Calculated properties

Q: What does DFT-r2SCAN give for the (100) surface of ZrTiPd (I4mm) (7.9 Å film)?
A: The average nearest-neighbor distance is 2.697 Å, the slab thickness between the outermost nuclei is 6.306 Å and the shortest interatomic distance is 2.537 Å.

Task: estimate the r2SCAN+rVV10 result for a neutral Ni-on-Zr antisite in Zr4NiGa (I422) (24-atom cell).
Answer: N(E) within ~0.4 eV of EF 1.021 states/eV per atom